At the LDA level, an InGa3AlP5(010) slab [Cm] (3.9 Å slab) shows an electron affinity of 3.94 eV.
At the HSE12s level, a sheet of gamma′-GaSe [R-3m] (3 layers) shows an electron affinity of 3.65 eV. Experimentally, GaSe (phase not stated) has an electron affinity of 3.35 eV.